DFT results

crystal  system  functional  remark  infrared intensity (per cell, field normal to the surface) [km/mol]
α-cristobalite SiO$_{2}$(101) surface with 4.9 single silanol groups per nm²  band of the O-H stretch of weakly hydrogen-bonded OH bonded to Si (the lower in wavenumber of 2 such; 2 modes per cell) at the reacting site before the step O-H* + HfCp(NMe2)3 → O-Hf(C5H5)(NMe2)2* + HNMe2, in-plane cell area of 1.6 nm²  PBEsol  not checked against measurements  29